Calculated properties

| Crystal | Symmetry | System | Functional | Result |
|---|---|---|---|---|
| rhombohedral Li2TaNbO6 | R-3 | biaxial ε∥ = -1.5%, (0001) plane | PBE | unit-cell edge length a 5.132 Å; unit cell dimension c 14.00 Å; density 5.985 g/cm3; average distance from each atom to its closest neighbor 1.975 Å; minimum first-shell distance around Ta 1.995 Å; distance from Ta to its farthest first-shell neighbor 1.995 Å |
| trigonal CdZnS2 | P3m1 | ε_[0001] = -1%, uniaxial | PBEsol | unit-cell edge length a 3.945 Å; unit cell dimension c 19.36 Å; density 4.619 g/cm3; average distance from each atom to its closest neighbor 2.376 Å; minimum first-shell distance around Zn 2.308 Å; distance from Zn to its farthest first-shell neighbor 2.377 Å |